Within rev-vdW-DF2, an ordered monolayer of the phosphonic acid C11H25O3P (R-PO(OH)2 → RPO3H* + ½ H2, R = undecyl) on (111) face of bare copper (molecular coverage 4.55 nm⁻², 1 per periodic cell) (remark: this kind of calculation missed its lab check; such tilts were far too large) is found to have a polar angle of the tail axis measured from the substrate normal of 39 degrees.
Within rev-vdW-DF2, an ordered monolayer of the thiol C11H24S (R-SH → RS* + ½ H2, R = undecyl) on (0001) face of bare ruthenium (molecular coverage 5.29 nm⁻², 1 per periodic cell) (remark: this kind of calculation missed its lab check; such tilts were far too large) is found to have a polar angle of the tail axis measured from the substrate normal of 3 degrees.
Within rev-vdW-DF2, an ordered monolayer of the phosphonic acid C10H6F17O3P (R-PO(OH)2 → RPO3* + H2, R = 1H,1H,2H,2H-perfluorodecyl) on (110) face of bare molybdenum (molecular coverage 2.38 nm⁻², 1 per periodic cell) (remark: this kind of calculation missed its lab check; such tilts were far too large) is found to have a polar angle of the tail axis measured from the substrate normal of 54 degrees.
Within rev-vdW-DF2, an ordered monolayer of the thiol C10H5F17S (R-SH → RS* + ½ H2, R = 1H,1H,2H,2H-perfluorodecyl) on (110) face of bare tungsten (molecular coverage 2.83 nm⁻², 1 per periodic cell) (remark: this kind of calculation missed its lab check; such tilts were far too large) is found to have a polar angle of the tail axis measured from the substrate normal of 45 degrees.
An ordered monolayer of the phosphonic acid C11H25O4P (R-PO(OH)2 → RPO3H* + ½ H2, R = 11-hydroxyundecyl) on bare Co(0001) (3.81 molecules per nm², 1 per cell) was studied in rev-vdW-DF2 (remark: this kind of calculation missed its lab check; such tilts were far too large), where its polar angle of the tail axis measured from the substrate normal equals 51 degrees.
Within rev-vdW-DF2, an ordered monolayer of the carboxylic acid C13H23F3O2 (R-COOH → RCOO* + H*, R = 12,12,12-trifluorododecyl, H* on a surface anion) on pristine Cu2O(111) (molecular coverage 3.23 nm⁻², 1 per periodic cell) (remark: this kind of calculation missed its lab check; such tilts were far too large; a non-stoichiometric surface may be more stable; protons moved, so the layer isn't quite the equation's product; includes a rearrangement of the surface) is found to have a polar angle of the tail axis measured from the substrate normal of 53 degrees.
Within rev-vdW-DF2, an ordered monolayer of the phosphonic acid C8H19O3P (R-PO(OH)2 → RPO3H* + ½ H2, R = octyl) on bare Au(111) (3.43 molecules per nm², 1 per cell) (remark: this kind of calculation missed its lab check; such tilts were far too large; without the herringbone reconstruction) is found to have a polar angle of the tail axis measured from the substrate normal of 54 degrees.
Within rev-vdW-DF2, an ordered monolayer of the alcohol C4H10O (R-OH → RO* + H*, R = butyl, H* on a surface anion) on bare anatase TiO2(101) slab (molecular coverage 2.58 nm⁻², 1 per periodic cell) (remark: this kind of calculation missed its lab check; such tilts were far too large; protons moved, so the layer isn't quite the equation's product) is found to have a polar angle of the tail axis measured from the substrate normal of 86 degrees.
An ordered monolayer of the silanetriol C7H10O3Si (O-H* + R-Si(OH)3 → O-Si(OH)2R* + H2O, R = benzyl) on α-cristobalite SiO2(101) slab with a single-silanol surface coverage of 4.9 per nm² (molecular coverage 2.45 nm⁻², 1 per periodic cell) was studied in rev-vdW-DF2 (remark: this kind of calculation missed its lab check; such tilts were far too large; the silanes aren't cross-linked), where its polar angle of the tail axis measured from the substrate normal equals 64 degrees.